Calculations on the BFBr + Br⁻ channel of DEA to gaseous BFBr2 with B2GP-PLYP-D3(BJ)//ωB97X-D3(BJ) (remark: not checked against measurements) yield a thermodynamic threshold energy at 0 K of 1.01 eV. With transition-state theory with Eckart tunneling on r2SCAN-D4//ωB97X-D3(BJ), we obtain for the gas-phase reaction HfI4 + cyclo[OSiH2OSiH2] → Hf(OSiH2OSiH2I)I3 (second reactant: a molecular model of a siloxane ring of two Si; surface modeled: silica) (remark: not checked against measurements; overstated, as the saddle lies below the reactants) a log10(k∞/cm³ molecule⁻¹ s⁻¹) at 100 °C of -9.9, a log10(k∞/cm³ molecule⁻¹ s⁻¹) at 200 °C of -10.5, a log10(k∞/cm³ molecule⁻¹ s⁻¹) at 300 °C of -11.1 and a log10(k∞/cm³ molecule⁻¹ s⁻¹) at 400 °C of -11.5. With transition-state theory on HSE06-D3(BJ)//r2SCAN+rVV10, we obtain for the reaction Ge-H* + BCl3 → Ge-Cl* + BHCl2 on Ge(100)-(2×1), with one H on each dimer atom (1.28 nm² cell, gas at 10 Pa) (remark: r2SCAN+rVV10 missed its lab check on sticking probabilities) a common logarithm of the net per-site reaction rate in s⁻¹ at 150 °C, competition from other reactions ignored of -1.1, a common logarithm of the net per-site reaction rate in s⁻¹ at 250 °C, competition from other reactions ignored of -0.8, a common logarithm of the net per-site reaction rate in s⁻¹ at 350 °C, competition from other reactions ignored of -0.6 and a common logarithm of the net per-site reaction rate in s⁻¹ at 450 °C, competition from other reactions ignored of -0.4. Calculations on Zn-O bond cleavage in Zn(OH)(H2O)2-OZn(OH)(H2O)2 (a cluster model for In, Ga, Zn or Sn oxides such as IGZO or ITO) by HF2⁻ in aqueous solution (1 M etchant, 3 more waters treated explicitly, bond from the metal to the incoming group forms first) with r2SCAN-D4/SMD//B3LYP-D4 (remark: this method missed its lab check; the metal has fewer neighbors than in many solids, so may react far more easily than its film; the metal may hold too few waters; ωB97M-V's barriers on metals are below measured ones; forms with a further bridge, which can be much lower, were left out) yield a maximum Gibbs energy rise from the reactants or any on- or off-path minimum to a later transition state at 25 °C of 44.4 kJ/mol and a log10 of the Eyring rate constant per bond (s⁻¹) at 25 °C and 1 M etchant of 5.0.